Task: estimate the r2SCAN+rVV10 on rev-vdW-DF2 geometries result for an ordered monolayer of the amine C6H7N (R-NH2 → RNH2*, R = phenyl) on bare Ir(111) (4.49 molecules per nm², 2 per cell) (remark: this kind of calculation missed its lab check; such changes were mostly too negative; not every molecule is bonded to the surface).
Answer: work function difference (coated minus uncoated) -2.07 eV